rev-vdW-DF2//r²SCAN+rVV10 predicts that the reaction SiH2CH3* → SiH(CH3)* + H* (decomposition of an adsorbed fragment; the group's H moves to a surface Ge atom that is bonded to its site, and its Si atom bonds to a surface Ge atom that is bonded to its site) at neighbouring atoms of two dimers in one row (Ge-SiH2CH3 and Ge-H) on otherwise clean Ge(001)-2×1 (2.56 nm² cell) (remark: not checked against measurements; a state with two lone dangling bonds may have a lower, spin-polarized form; the reference surface relaxed to a lower form) has an energy of reaction of 0.47 eV.

rev-vdW-DF2 gives the dissociation of adsorbed CCCHCHCO into adsorbed CCHCHCC and O on Ir(100) (remark: not checked against measurements) a ΔE_r (each adsorbed species calculated separately) of 0.25 eV.

rev-vdW-DF2 gives the reaction Al(iPr-amd)Cl2* → AlCl2* + iPr-amd* on Al/Cu-terminated η2-CuAl(001) (axes b < c < a) (iPr-amd: N,N'-diisopropylacetamidinate) (remark: this method puts whole depositions too far uphill) a ΔE_r (each adsorbed species calculated separately) of -0.10 eV.

optB88-vdW//rev-vdW-DF2 predicts that adsorbed CH3OH splitting into adsorbed CH3 and OH on Ru(10-15) predosed with 1.8 (EtCp) per nm² (slab cell with a surface area of 1.69 nm²) (remark: not checked against measurements) has a ΔE_r (each adsorbed species calculated separately) of -1.32 eV.

rev-vdW-DF2 gives the reaction cyclo[C(O)CHCHCHCHCH]* → cyclo[CCHCHCHCHCH]* + O* on Rh(100) (remark: not checked against measurements) a ΔE_r (each adsorbed species calculated separately) of 0.65 eV.

optB88-vdW//rev-vdW-DF2 predicts that H abstraction from adsorbed 1,3-CHD by the Pt(111) surface to form cyclo[CH2CHCHCHCHCH]* and H* (chd: 1,3-cyclohexadiene) (remark: not checked against measurements) has a ΔE_r (each adsorbed species calculated separately) of -0.24 eV.

optB88-vdW//rev-vdW-DF2 gives the reaction Ru(C2H5)F4* + H* → RuF4* + C2H6* on Al/Ru-terminated RuAl(110) (remark: this method puts whole depositions too far uphill) a ΔE_r (each adsorbed species calculated separately) of -0.25 eV.

optB88-vdW//rev-vdW-DF2 gives the surface reaction NiHCl* + H* → NiCl* + H2* on the Al-terminated Ni2Al3(10-11) surface (remark: this method puts whole depositions too far uphill) a ΔE_r (each adsorbed species calculated separately) of 0.80 eV.

r²SCAN+rVV10//rev-vdW-DF2 predicts that the reaction TaCp(NH)* + H* → Ta(NH)* + CpH* on N-terminated ε-TaN(10-11) (remark: this method puts whole depositions too far uphill) has a ΔE_r (each adsorbed species calculated separately) of 1.44 eV.

r²SCAN on r²SCAN+rVV10 geometries gives the reaction P-O + CH3OH → P-OCH3 + H-O of one molecule with one P-O bond in P-doped amorphous SiO2 (PSG) with eight Si atoms for every P atom (simulation cell Si32P4O74) (one typical site, d(P–O) = 1.56 Å, ∠P–O–Si = 144°, attacked P coordination 4 O, leaving O coordination 1 P + 1 Si) (remark: the same calculation in r2SCAN+rVV10 missed its lab check on reaction energies; the glass is a bond-switching model) a Δ_rE relative to the infinitely separated molecule and glass, negative if exoergic of 0.24 eV.

r²SCAN+rVV10//rev-vdW-DF2 gives dissociation of adsorbed CH3OH into CH3O* and H* on Al-terminated ZrAl3(110) (D0₂₃ structure) (remark: not checked against measurements) a ΔE_r (each adsorbed species calculated separately) of -1.38 eV.

r²SCAN+rVV10//rev-vdW-DF2 gives the reaction Al(C2H5)2(hfac)* → Al(C2H5)(hfac)* + C2H5* on Al/Cu-terminated θ-CuAl2(101) (hfac: hexafluoroacetylacetonate) (remark: this method puts whole depositions too far uphill) a ΔE_r (each adsorbed species calculated separately) of -0.52 eV.